First-principles data

Q: What does r2SCAN with semicore states give for the 96 O atoms in amorphous InGaZnO4 quenched at 270 K/ps (no defects, quench #1) (remark: such values missed their lab check; a learned potential made the glass)?
A: The mean absolute ¹⁷O NQCC (C_Q) over all O nuclei is 3.76 MHz, the ⟨abs(C_Q)⟩ of ¹⁷O over the 53 sites with 3 metal–O bonds each is 4.86 MHz and the ⟨abs(C_Q)⟩ of ¹⁷O over the 43 sites with 4 metal–O bonds each is 2.42 MHz.